Computed values

Experiment gives unstrained ZnS (β, F-43m) a band gap of 3.6 eV (0 K). According to DFT (PBEsol), zinc blende ZnS (space group F-43m) (-3% (001) biaxial strain) has a theoretical smallest direct gap of 2.100 eV.